First-principles data

We ran vdW-DF-C09 on the (110) tetragonal Sc3Ru2Cu surface [P4/mmm] (6.8 Å film) (remark: doubtful: it includes the strain energy of another functional's geometry) and found that its surface energy is 2.24 J m-2.